{"compound": "adsorbed Br atom on the Si-terminated (110) surface of Mo3Si carrying 17.7 preadsorbed Si per nm²", "system": "surface cell area 1.35 nm²", "method": "rev-vdW-DF2", "remark": "the search may have missed a lower arrangement of the layer", "d_min(Br–Si), adsorbate Br to surface Si [angstrom]": 2.29}